DFT results

Q: What does DD-PBE0 on HSE06 geometries give for a Zr-for-Al substitution complexed with an O-for-N substitution (Zr<sub>Al</sub>–O<sub>N</sub>) in wurtzite AlN (space group P6<sub>3</sub>mc, no. 186) (charge +1, spin 1/2, about Cs symmetry, nucleus: Zr with 4 N at 2.04 to 2.69 Å and 1 O at 2.20 Å, part of the defect and with the most spin) (remark: hardly checked against measurements for such a metal; much of the isotropic part may be the PAW potential's error; the isotropic part is numerically unsure by about 3 MHz; the orbital term is left out, and may be large; the isotropic part lacks core polarization)?
A: The isotropic ⁹¹Zr hyperfine coupling a is 116 MHz.

Task: estimate the LAK + defect scattering theory result for a missing Mo atom complexed with a C interstitial (v<sub>Mo</sub>–C<sub>i</sub>) in Al<sub>8</sub>Mo<sub>3</sub> (space group C2/m, no. 12) (vacancy on the 4i Mo site, in a hole beside the vacant site, cell with β = 101°) (remark: not checked against measurements; only the initial slope, as a whole at.% may add far less; may not be converged with the cell's size).
Answer: residual resistivity in the dilute limit (averaged over directions) 12700 μΩ cm per at.%